An ordered monolayer of the sulfonic acid C18H38O3S (R-SO3H → RSO3* + ½ H2, R = octadecyl) on bare Ta(110) (3.72 molecules per nm², 2 per cell) was studied in rev-vdW-DF2, where its tail gauche bond count equals 0 per cell, its mean number of surface anchoring bonds equals 2.5 per molecule and its mean bond length between adsorbate O and surface Ta equals 2.20 angstrom.